Computed values

Crystal	Case	Method	Remark	Dissociation energy at 0 K [eV]
gas-phase dissociation TiF4(NMe3)⁺ (in loosely held pieces) → TiF3(NMe3)⁺ + F	-	ωB97M-V//ωB97X-D3(BJ)	not checked against measurements	3.53
gas-phase dissociation Ir(CO)(CNMe)⁺ → Ir(CNMe) + CO⁺	CNMe: methyl isocyanide	ωB97M-V//ωB97X-D3(BJ)	not checked against measurements; a ground state's spin is unsure; the ion may have a lower form	8.94
F⁻ + GaBr dissociation channel of isolated GaFBr⁻	-	ωB97M-V//ωB97X-D3(BJ)	not checked against measurements	2.83
the gas-phase dissociation Ni(C2H4)(CO)3⁺ → Ni(CO)3⁺ + C2H4	-	ωB97M-V//ωB97X-D3(BJ)	not checked against measurements; far from the other functionals; the double hybrid and the other functionals disagree	1.02
gas-phase dissociation AsH(NHMe)2⁺ → AsH(NHMe)⁺ + NHMe	-	ωB97M-V//ωB97X-D3(BJ)	not checked against measurements	1.68
gas-phase dissociation SeMe(SiH3)⁻ (in loosely held pieces) → SeMe⁻ + SiH3	-	ωB97M-V//ωB97X-D3(BJ)	not checked against measurements	1.49
the gas-phase dissociation SiCl2(SMe)⁺ → SiCl2⁺ + SMe	-	ωB97M-V//ωB97X-D3(BJ)	not checked against measurements	4.38
F⁻ + GeHF2 dissociation channel of isolated GeHF3⁻	-	ωB97M-V//ωB97X-D3(BJ)	not checked against measurements	2.72
gas-phase dissociation SiH3(OEt)⁺ → SiH2(OEt) + H⁺	-	ωB97M-V//ωB97X-D3(BJ)	not checked against measurements	7.50
the gas-phase dissociation GaMe2(OAc)⁺ → GaMe2⁺ + OAc	-	ωB97M-V//ωB97X-D3(BJ)	not checked against measurements	1.98
IrOI2⁺ → O⁺ + IrI2 in the gas phase	-	ωB97M-V//ωB97X-D3(BJ)	not checked against measurements; unsure, as CCSD(T) disagrees; a ground state's spin is unsure	8.85
removal of one neutral oxygen atom from gaseous RuO2F⁻ to leave RuOF⁻	-	ωB97M-V//ωB97X-D3(BJ)	not checked against measurements; unsure, as CCSD(T) disagrees; a ground state's spin is unsure	5.56